Computed values

With LDA, we obtain for In_Si in HfWSi in #62 (1 out of 8) a density of states within about 0.4 eV of the Fermi level of 0.373 states/eV per atom.

Calculations on V_O^0 in MgScNO in #123 (32 atoms per supercell, pure elements as reference) with SevenNet-0 (machine-learned potential) yield a defect formation energy of 6.40 eV.